At the transition-state theory on HSE06-D3(BJ)//r2SCAN+rVV10 (no better than guessing on published processes) level, the initial uptake of PCl3 with no inhibitor on clean Ge(100)-p(2×2) with buckled dimers vs. amorphous SiO2 with 4.1 OH/nm² (precursor pressure of 10 Pa) (remark: r2SCAN+rVV10 missed its lab check on sticking probabilities; first steps on ideal surfaces, not a film's selectivity; one patch of a glass that a learned potential made; the limits are for a further step that takes 1 s or no time; the slab has a lower form; this approach missed its lab check on selectivity; uptake on bare Ge may be too low) shows a lower limit on log10 of the uptake rate on the bare Ge surface normalized to that on SiO2 at 500 °C of 8.7, a lower limit on log10 of the uptake rate on the bare Ge surface normalized to that on SiO2 at 600 °C of 6.3, a high end of the range of log10(rate of uptake on adsorbate-free Ge / rate on SiO2) at 500 °C of 9.7 and a high end of the range of log10(rate of uptake on adsorbate-free Ge / rate on SiO2) at 600 °C of 8.7.